Calculated properties

| formula | symmetry | system | functional | remark | ⁹¹Zr dipolar hyperfine term T (A∥ = a_iso + 2T) [MHz] |
|---|---|---|---|---|---|
| monoclinic ZrO2 | - | point defect Cr_{Zr}, charge -1, spin 3/2, about C1 symmetry, nucleus: Zr with 7 O at 2.05 to 2.27 Å, 3.12 Å from the atom with the most spin | DD-PBE0 on HSE06 geometries | hardly checked against measurements for such a metal; the isotropic part lacks core polarization | -0.39 |
| ordered Hf0.5Zr0.5O2 | Pc | N_{O}–Sr_{Hf} complex, polar orthorhombic phase, Hf and Zr in alternate (001) planes, charge +2, spin 1/2, on the O site with 2 Hf and 1 Zr at a mean 2.11 Å, about C1 symmetry, nucleus: Zr with 7 O at 2.05 to 2.44 Å, 3.3 Å from the atom with the most spin | HSE06 | the isotropic part lacks core polarization | -2.06 |